We ran r²SCAN on the barium–nitrogen complex (Ba_Hf–N_O) in monoclinic hafnia (charge +3, on the O site with 3 Hf at 2.04 to 2.14 Å, atom: Ba with 9 O at 2.31 to 3.19 Å and 1 N at 2.82 Å, part of the defect) and found that its ground-state Bader charge of Ba is 1.57 e.